compound & method & remark & result \\
\hline
amorphous ITZO (Sn:In:Zn = 52:38:10) & r2SCAN+rVV10 & a learned potential made the glass & harmonic phonon specific heat at 500 K 0.437 kJ/(kg K); harmonic phonon specific heat at 600 K 0.451 kJ/(kg K) \\
amorphous Se-Ge-Sb (32 at.% Ge and 32 at.% Sb, balance Se) & r2SCAN+rVV10 & a learned potential made the glass & harmonic phonon specific heat at 100 K 0.202 kJ/(kg K); harmonic phonon specific heat at 150 K 0.236 kJ/(kg K); harmonic phonon specific heat at 200 K 0.251 kJ/(kg K); harmonic phonon specific heat at 250 K 0.259 kJ/(kg K); harmonic phonon specific heat at 300 K 0.264 kJ/(kg K); harmonic phonon specific heat at 400 K 0.269 kJ/(kg K) \\
amorphous In62Al16Ga15Sn7 oxide & r2SCAN+rVV10 & a learned potential made the glass & harmonic phonon specific heat at 500 K 0.476 kJ/(kg K); harmonic phonon specific heat at 600 K 0.492 kJ/(kg K) \\
amorphous Ge34Se46Te20 & r2SCAN+rVV10 & a learned potential made the glass & harmonic phonon specific heat at 100 K 0.202 kJ/(kg K); harmonic phonon specific heat at 150 K 0.240 kJ/(kg K); harmonic phonon specific heat at 200 K 0.258 kJ/(kg K); harmonic phonon specific heat at 250 K 0.268 kJ/(kg K); harmonic phonon specific heat at 300 K 0.274 kJ/(kg K); harmonic phonon specific heat at 400 K 0.280 kJ/(kg K) \\
amorphous As22In18Se60 & r2SCAN+rVV10 & a learned potential made the glass & harmonic phonon specific heat at 500 K 0.290 kJ/(kg K); harmonic phonon specific heat at 600 K 0.292 kJ/(kg K) \\
amorphous Fe-B-W (20 at.% B and 8 at.% W, balance Fe) & r2SCAN & a learned potential made the glass & harmonic phonon specific heat at 500 K 0.412 kJ/(kg K); harmonic phonon specific heat at 600 K 0.419 kJ/(kg K) \\
amorphous (Al$_{0.54}$La$_{0.46}$)$_2$O$_3$ & r2SCAN+rVV10 & a learned potential made the glass & harmonic phonon specific heat at 100 K 0.189 kJ/(kg K); harmonic phonon specific heat at 150 K 0.281 kJ/(kg K); harmonic phonon specific heat at 200 K 0.352 kJ/(kg K); harmonic phonon specific heat at 250 K 0.407 kJ/(kg K); harmonic phonon specific heat at 300 K 0.449 kJ/(kg K); harmonic phonon specific heat at 400 K 0.504 kJ/(kg K) \\
amorphous Si$_{26.2}$Al$_{14.7}$O$_{28.4}$N$_{30.7}$ & r2SCAN+rVV10 & a learned potential made the glass & harmonic phonon specific heat at 100 K 0.200 kJ/(kg K); harmonic phonon specific heat at 150 K 0.359 kJ/(kg K); harmonic phonon specific heat at 200 K 0.502 kJ/(kg K); harmonic phonon specific heat at 250 K 0.625 kJ/(kg K); harmonic phonon specific heat at 300 K 0.727 kJ/(kg K); harmonic phonon specific heat at 400 K 0.879 kJ/(kg K) \\
amorphous aluminum phosphorus silicon oxide (Al$_{0.59}$P$_{0.23}$Si$_{0.18}$O$_{1.82}$) & r2SCAN+rVV10 & a learned potential made the glass & harmonic phonon specific heat at 500 K 0.983 kJ/(kg K); harmonic phonon specific heat at 600 K 1.04 kJ/(kg K) \\
amorphous (Hf$_{0.93}$Si$_{0.07}$)O$_2$ & r2SCAN+rVV10 & a learned potential made the glass & harmonic phonon specific heat at 500 K 0.331 kJ/(kg K); harmonic phonon specific heat at 600 K 0.343 kJ/(kg K) \\
amorphous MoNi & r2SCAN & a learned potential made the glass; some cells are partly ordered & harmonic phonon specific heat at 500 K 0.315 kJ/(kg K); harmonic phonon specific heat at 600 K 0.317 kJ/(kg K) \\
amorphous aluminum zirconium oxide (Al$_{0.61}$Zr$_{0.39}$O$_{1.695}$) & r2SCAN+rVV10 & a learned potential made the glass & harmonic phonon specific heat at 500 K 0.729 kJ/(kg K); harmonic phonon specific heat at 600 K 0.762 kJ/(kg K) \\
amorphous tin gallium zinc oxide (Sn$_{0.67}$Ga$_{0.19}$Zn$_{0.14}$O$_{1.765}$) & r2SCAN+rVV10 & a learned potential made the glass & harmonic phonon specific heat at 500 K 0.472 kJ/(kg K); harmonic phonon specific heat at 600 K 0.488 kJ/(kg K) \\
amorphous Al-Ta-Hf-La-O (cation ratio Al:Ta:Hf:La = 81:7:6:6) & r2SCAN+rVV10 & a learned potential made the glass & harmonic phonon specific heat at 500 K 0.691 kJ/(kg K); harmonic phonon specific heat at 600 K 0.725 kJ/(kg K) \\
amorphous Si$_{0.071}$C$_{0.929}$:H (16 at.% H, mass density 2.163 g cm⁻³) & r2SCAN+rVV10 & a learned potential made the glass & harmonic phonon specific heat at 100 K 0.161 kJ/(kg K); harmonic phonon specific heat at 150 K 0.320 kJ/(kg K); harmonic phonon specific heat at 200 K 0.490 kJ/(kg K); harmonic phonon specific heat at 250 K 0.659 kJ/(kg K); harmonic phonon specific heat at 300 K 0.819 kJ/(kg K); harmonic phonon specific heat at 400 K 1.10 kJ/(kg K) \\
amorphous Co-B-W (25 at.% B and 5 at.% W, balance Co) & r2SCAN & a learned potential made the glass & harmonic phonon specific heat at 100 K 0.200 kJ/(kg K); harmonic phonon specific heat at 150 K 0.285 kJ/(kg K); harmonic phonon specific heat at 200 K 0.339 kJ/(kg K); harmonic phonon specific heat at 250 K 0.374 kJ/(kg K); harmonic phonon specific heat at 300 K 0.397 kJ/(kg K); harmonic phonon specific heat at 400 K 0.425 kJ/(kg K) \\
amorphous Co72Fe18B10 & r2SCAN & a learned potential made the glass & harmonic phonon specific heat at 100 K 0.233 kJ/(kg K); harmonic phonon specific heat at 150 K 0.321 kJ/(kg K); harmonic phonon specific heat at 200 K 0.369 kJ/(kg K); harmonic phonon specific heat at 250 K 0.398 kJ/(kg K); harmonic phonon specific heat at 300 K 0.416 kJ/(kg K); harmonic phonon specific heat at 400 K 0.435 kJ/(kg K) \\
amorphous Si54Y40B6 oxide & r2SCAN+rVV10 & a learned potential made the glass & harmonic phonon specific heat at 500 K 0.715 kJ/(kg K); harmonic phonon specific heat at 600 K 0.753 kJ/(kg K) \\
amorphous Se-As-Ge-Ga (18 at.% As, 14 at.% Ge and 6 at.% Ga, balance Se) & r2SCAN+rVV10 & a learned potential made the glass & harmonic phonon specific heat at 100 K 0.220 kJ/(kg K); harmonic phonon specific heat at 150 K 0.266 kJ/(kg K); harmonic phonon specific heat at 200 K 0.288 kJ/(kg K); harmonic phonon specific heat at 250 K 0.300 kJ/(kg K); harmonic phonon specific heat at 300 K 0.307 kJ/(kg K); harmonic phonon specific heat at 400 K 0.315 kJ/(kg K) \\
amorphous As17Ge10Se73 & r2SCAN+rVV10 & a learned potential made the glass & harmonic phonon specific heat at 500 K 0.315 kJ/(kg K); harmonic phonon specific heat at 600 K 0.317 kJ/(kg K) \\
amorphous hafnium lanthanum tantalum oxide (Hf$_{0.55}$La$_{0.36}$Ta$_{0.09}$O$_{1.865}$) & r2SCAN+rVV10 & a learned potential made the glass & harmonic phonon specific heat at 100 K 0.133 kJ/(kg K); harmonic phonon specific heat at 150 K 0.191 kJ/(kg K); harmonic phonon specific heat at 200 K 0.235 kJ/(kg K); harmonic phonon specific heat at 250 K 0.267 kJ/(kg K); harmonic phonon specific heat at 300 K 0.289 kJ/(kg K); harmonic phonon specific heat at 400 K 0.318 kJ/(kg K) \\
amorphous Ba34Zr8Te58 oxide & r2SCAN+rVV10 & a learned potential made the glass & harmonic phonon specific heat at 100 K 0.194 kJ/(kg K); harmonic phonon specific heat at 150 K 0.252 kJ/(kg K); harmonic phonon specific heat at 200 K 0.294 kJ/(kg K); harmonic phonon specific heat at 250 K 0.324 kJ/(kg K); harmonic phonon specific heat at 300 K 0.347 kJ/(kg K); harmonic phonon specific heat at 400 K 0.376 kJ/(kg K) \\
amorphous Si$_{28.2}$Al$_{5.1}$B$_{2.9}$O$_{54.9}$N$_{8.9}$ & r2SCAN+rVV10 & a learned potential made the glass & harmonic phonon specific heat at 100 K 0.246 kJ/(kg K); harmonic phonon specific heat at 150 K 0.401 kJ/(kg K); harmonic phonon specific heat at 200 K 0.533 kJ/(kg K); harmonic phonon specific heat at 250 K 0.646 kJ/(kg K); harmonic phonon specific heat at 300 K 0.742 kJ/(kg K); harmonic phonon specific heat at 400 K 0.888 kJ/(kg K) \\
amorphous Se-Ge-In-Sb (25 at.% Ge, 16 at.% In and 11 at.% Sb, balance Se) & r2SCAN+rVV10 & a learned potential made the glass & harmonic phonon specific heat at 100 K 0.210 kJ/(kg K); harmonic phonon specific heat at 150 K 0.245 kJ/(kg K); harmonic phonon specific heat at 200 K 0.261 kJ/(kg K); harmonic phonon specific heat at 250 K 0.268 kJ/(kg K); harmonic phonon specific heat at 300 K 0.273 kJ/(kg K); harmonic phonon specific heat at 400 K 0.278 kJ/(kg K) \\